First-principles data

Q: What does PBEsol give for Sc2ZrNi4Si4 [Immm]?
A: The average DOS within approximately ±0.4 eV of the Fermi level is 0.515 states/eV per atom.